DFT results

According to ωB97M-V/SMD//B3LYP-D4, the second intermediate in the aqueous cleavage of the Ge-O bond of Ge(OH)3-OSiH3 (a cluster model of SiGe's oxide) by HF with H3O⁺ (3 further explicit waters, etchant at 1 mol/L, its parts already together, associative path; at this point: adduct) has a WBI of the Ge–O bond to the leaving group of 0.40, a partial charge on the central Ge from IAO population analysis of 1.79 e, an intrinsic atomic orbital (IAO) charge of the departing oxygen of -0.84 e and a new-bond Ge–F Wiberg index of 0.50. At the r²SCAN+rVV10 level, the band of the antisymmetric Mo-Cl stretch of Cl bonded to Mo (the higher in wavenumber of 2 such; one mode per cell) at the reacting site before the step O-MoCl4* + NH3 → O-MoCl3(NH2)* + HCl (earlier: MoCl5 binds at O-H and loses Cl as HCl) on α-cristobalite SiO₂(101) surface with 4.9 single silanol groups per nm² (1.6 nm² cell) (remark: not checked against measurements) shows an I_IR per cell (E ⊥ surface) of 0.3 km/mol. According to r²SCAN with half a core hole, the mean spectrum of 8 random O atoms in amorphous In-Ga-Zn oxide (In:Ga:Zn = 3:1:2) (defect-free, quenched sample 4, 1 eV broadening, energy scale calibrated to ZnO's measured peak) (remark: such values missed their lab check; a learned potential made the glass) has an E_onset (O K-edge, σ = 0.25 Mb) of 531.30 eV, a spectral centroid E_c of the oxygen K-edge absorption in the range 528 to 548 eV of 538.68 eV, a 1st peak energy in O K-XANES (of 2 peaks) of 534.8 eV and an O K-edge XAS peak position (peak 2 of 2) of 537.4 eV. According to B2GP-PLYP-D3(BJ)//ωB97X-D3(BJ), the gas-phase dissociation Hf(OiPr)4 → Hf(OiPr)3 + OiPr (remark: not checked against measurements) has a 0 K bond dissociation energy of 5.29 eV. At the r²SCAN+rVV10 level, a free-standing (111) film of 3 cation layers cut from polar orthorhombic (Pca21) HfO2 (polar axis c, with 4 × (O replaced by 2 F) on each face per 45 Å² cell, faces named by its polarization as cut) (remark: not checked against measurements; the film left that phase as it relaxed, and what it became depends on the search) shows a bulk-referenced out-of-plane strain between cation planes 1 and 2 (labeled from the face with positive bound polarization charge) of 4.1 % and a bulk-referenced out-of-plane strain between cation planes 2 and 3 (labeled from the face with positive bound polarization charge) of 15.4 %. At the r²SCAN level, the 10 non-hydroxyl O atoms (those within 4 Å of the defect) at interstitial H (charge +1; as a hydroxyl; nearest metals Ga at 2.3 Å, Zn at 2.6 Å, In at 2.6 Å, Zn at 3.1 Å and Zn at 3.4 Å) in underdense amorphous InGaZnO₄ of density 5.24 g/cm³ (remark: not checked against measurements; a learned potential made the glass; without the cell's charged background, about 0.2 eV higher per unit of positive charge) shows an average initial-state O 1s BE shift vs. the same atoms in the defect-free cell of 0.22 eV. At the transition-state theory on r²SCAN+rVV10 level, bis(cyclopentadienyl)ruthenium adsorbed on a full inhibitor layer of acetylacetone (enol) (bound by Hacac → C5H7O2* + ½ H2; 3.4 per nm²), less one molecule per cell, on clean TiN (100) facet (1.78 nm² cell, gas at 10 Pa) (remark: not checked against measurements; with estimated vibrations) shows a log10(θ) at adsorption-desorption equilibrium for the intact molecule, 250 °C, reactions ignored of -7.8. According to r²SCAN+rVV10, a free-standing HfO₂ slab (parent phase: tetragonal P42/nmc, orientation: (101), cation layers: 6) (indexed on a 3.6 × 3.6 × 5.2 Å cell, bare, doped with 1 Si for Hf per 45 Å² cell, dopants in the outermost cation layer) (remark: not checked against measurements; the doped film is only metastable; the k-mesh can miss a band edge) has an ionisation potential of the dopant-side surface of 7.29 eV, an ionization potential on the side away from the dopants of 7.16 eV, an EA (surface nearest the dopants) of 3.10 eV, a far-side electron affinity of 2.97 eV and a calculated electronic band gap (counting any surface states) of 4.19 eV. According to r²SCAN ΔSCF on r²SCAN+rVV10 geometries, a surface Al atom (bonded to 3 O; 0.5 Å below the surface's top heavy atom) of pristine surface of amorphous Al₂O₃ (remark: one small patch, and a learned potential made the glass; its calibration, in a metal, may not carry over) has an E_B(Al 2p3/2) (E_vac = 0, calibrated to one experimental line) of 79.98 eV. According to HSE, Cu on Zn's site next to interstitial H in wurtzite ZnO (space group P63mc) (charge +1, spin 1/2, about Cs symmetry, nucleus: H with 1 O at 0.96 Å and 1 Cu at 1.99 Å, part of the defect, 1.99 Å from the atom with the most spin) has a ¹H Fermi contact coupling of 0.99 MHz, a T(¹H) (A∥ = A_iso + 2T) of 5.92 MHz, a net spin within the atom's Voronoi cell of -0.008 electrons and a p-projected spin magnetization within the atom's PAW sphere of -0.001 electrons. At the HSE06 (relaxed in HSE06) level, an O vacancy holding one H in amorphous In-Ga-Zn oxide (In:Ga:Zn = 5:1:3) (remark: a learned potential made the glass; not checked against measurements; the RPA puts such levels lower in energy; leaves out sites that trap nothing; some of its traps are shallow in r2SCAN, and may ionise in a larger cell) shows a standard deviation of the (+1/-1) charge transition level over sites of 0.25 eV and a standard deviation over sites of the transition level ε(+1/-1), including any exothermic hop at each charge of 0.28 eV. At the r²SCAN+rVV10 level, the (213̄0)-oriented 180° domain wall in Ga₀.₆₈₅Sc₀.₃₁₅N with the wurtzite structure (an IDB* with a kink every 2½ cells, whose step moves those kinks, one random arrangement of 216 sites) shows a Ga mean bond length (domain interior) of 1.962 Å, a Sc mean bond length (domain interior) of 2.073 Å, a l_av(Ga), domain wall of 1.961 Å and a l_av(Sc), domain wall of 2.067 Å.